{"formula": "beta-Ga₂O₃", "case": "(Mg_Ga + N_O) complex, charge +3, spin 1/2, on the O site with 3 Ga at a mean 1.91 Å and the Ga site with 6 O at a mean 2.00 Å, about C1 symmetry, nucleus: Ga with 3 O at 1.78 to 1.81 Å and 1 N at 2.17 Å, 2.17 Å from the atom with the most spin", "xc": "HSE06", "remark": "the isotropic part lacks core polarization", "smallest-magnitude principal value of the ⁶⁹Ga hyperfine tensor [MHz]": -22.3, "⁶⁹Ga principal hyperfine coupling constant (second largest in magnitude) [MHz]": -31.3, "⁶⁹Ga principal hyperfine coupling constant (largest in magnitude) [MHz]": -34.3}
{"formula": "ordinary-density a-SiO₂ constructed with a bond-switching algorithm", "case": "reaction Si-O + HCl → Si-Cl + H-O of one molecule with one Si-O bond, pre-reaction complex at a representative 1.61 Å Si–O bond, attacked Si coordinated by 4 O, leaving O by 2 Si at 146° to that bond", "xc": "r2SCAN+rVV10", "remark": "the glass is a bond-switching model", "Bader charge on Si at the site of attack [e]": 3.27, "partial charge (Bader) on the leaving O [e]": -1.63, "QTAIM charge of the molecule's Cl atom [e]": -0.27, "atoms-in-molecules (AIM) net charge of the transferred hydrogen [e]": 0.29}
{"formula": "adsorbed Al(C₂H₅)₂Cl on θ-CuAl₂(101) with mixed Al/Cu termination", "xc": "detailed balance with unit sticking on rev-vdW-DF2", "remark": "this method missed its lab check on binding energies", "log10 k_des(200 °C) in s⁻¹": 2.3, "log10 k_des(300 °C) in s⁻¹": 4.9, "log10 k_des(400 °C) in s⁻¹": 6.7}
{"formula": "gaseous GeH3(tBu)", "case": "name: (tert-butyl)germane", "xc": "G0W0@ωB97X-D3(BJ)//ωB97X-D3(BJ)", "remark": "not checked against measurements", "binding energy of occupied level 10, counted from the highest, with levels of like energy grouped [eV]": 22.4, "binding energy of occupied level 11, counted from the highest, with levels of like energy grouped [eV]": 25.4}